With r²SCAN with HSE06 band edges, we obtain for a Se_O center in ordered Hf0.5Zr0.5O2 [P2_1] (ordered alloy, lattice site 2a, coordination shell Zr ×2, Hf ×1, O ×1 at avg. 2.21 Å) a ZPL (e⁻ capture at q = +2) of 3.57 eV, a relaxation energy E_rel (electron capture, initial charge +2) of 2.39 eV, a mean energy of the phonons coupled to electron capture by a center of charge +2 of 45 meV, a lower limit of the Huang-Rhys parameter for electron capture at q = +2 of 52.6, a classical activation energy for non-radiative electron capture by a centre of charge +2 of 0.15 eV and an emission FWHM at 300 K for electron capture in charge state +2 of 0.92 eV.